First-principles data

Calculations on the (101) face of Ti2Fe2RhIrAl2 (space group #115) (top layer 2 Fe, then 2 Al, from the bulk band edges) with HSE06 yield an ionization energy of 4.1 eV. Calculations on Ta and Y on each other's sites in M'-YTaO4 (space group P2/c) (charge: 0) with r2SCAN yield an energy to exchange two nearby atoms of 2.64 eV. Calculations on the (10-2) face of angelellite (Fe4O3(AsO4)2) (top layer O, then O) with r2SCAN+U yield an outer atoms move out from slab middle (O) of -0.34 Å. Calculations on the (110) face of YRu4P12 (yttrium ruthenium phosphide) (space group #204) (top layer 2 P, then Ru2P2) with r2SCAN yield a work function of 4.9 eV. With r2SCAN, we obtain for the (001) face of Ca2Fe9O13 (calcium iron oxide) (space group #12) (top layer a half layer of O, then Fe) an outer atoms move out from slab middle (O) of -0.23 Å. Calculations on a native Sn interstitial (Sn_i) in KSnO(PO4) (space group #33) with r2SCAN with HSE06 band edges (remark: further charges may be stable) yield a transition level above valence band (+3/+2) of 0.33 eV, a transition level below conduction band (+3/+2) of 4.85 eV, a transition level above valence band (+2/0) of 3.96 eV and a transition level below conduction band (+2/0) of 1.23 eV. With r2SCAN+rVV10 with HSE06 band edges, we obtain for a native S interstitial (S_i) in ordered Hg0.75Cd0.25S (space group #31) (remark: further charges may be stable) a zero phonon line (hole capture at charge 0) of 0.45 eV, a relaxation energy (hole capture at charge 0) of 0.32 eV, a mean phonon energy (hole capture at charge 0) of 26 meV and a classical barrier to nonradiative capture (hole capture at charge 0) of 0.01 eV. Calculations on a native O interstitial (O_i) in LaY7O12 (lanthanum yttrium oxide) (space group #15) (in the growth that favours it most) with r2SCAN with HSE06 band edges yield a formation energy with Fermi level in mid gap of 0.00 eV. Calculations on the H interstitial (H_i) in rhombohedral tungsten disulphide with r2SCAN+rVV10 with HSE06 band edges yield a zero phonon line (hole capture at charge 0) of 1.11 eV, a relaxation energy (hole capture at charge 0) of 0.12 eV, a mean phonon energy (hole capture at charge 0) of 32 meV, a lower bound on the Huang Rhys factor (hole capture at charge 0) of 3.6, a classical barrier to nonradiative capture (hole capture at charge 0) of 2.08 eV and an emission peak if radiative (hole capture at charge 0) of 0.99 eV. Calculations on the (100) face of Ruddlesden-Popper NaYTiO4 (space group #57) (top layer Na, then O, from the bulk band edges) with HSE06 yield an ionization energy of 5.8 eV. Calculations on the (100) face of MgPt5As (magnesium platinum arsenide) (space group #123) (top layer a half layer of MgPt2, then Pt3As) with r2SCAN yield a surface energy of 1.9 J/m2. Calculations on the (10-11) face of CaIr2O6 (calcium iridium oxide) (space group #162) (top layer O, then O and Ir, from the bulk band edges) with r2SCAN yield an ionization energy of 5.6 eV.